Calculated properties

formula & symmetry & functional & result \\
\hline
NiO6PaSr2 & No. 12 & r2SCAN+U & effective density of valence states at 300 K 2.5e+19 per cm³; distance to the next valence band of its spin 0.91 eV; distance to the valence top of the other spin 0.63 eV \\
Au4LaPd & No. 216 & r²SCAN & electrons per atom (filled shells, La 5d) 2.2; band centre from the Fermi level (filled shells, La 5d) -3.29 eV; electrons per atom (filled shells, La 4f) 0.2; band centre from the Fermi level (filled shells, La 4f) -2.88 eV; electrons per atom (filled shells, Pd 4d) 9.5; band centre from the Fermi level (filled shells, Pd 4d) -1.92 eV \\
RbPaGeO5 & C2/c & r2SCAN shifted to the HSE06 gap & refractive index at long wavelengths 1.79; electronic permittivity 3.20; refractive index at 589 nm 1.82; birefringence at long wavelengths 0.056; birefringence at 589 nm 0.059; Abbe number 42 \\
Al4Ge2Mo3 & No. 5 & r²SCAN & elastic constant (C44) 63.4 GPa; elastic constant (C55) 76.5 GPa; elastic constant (C66) 126 GPa; elastic constant (C15) 2.3 GPa; elastic constant (C25) -3.8 GPa; elastic constant (C35) -15.9 GPa \\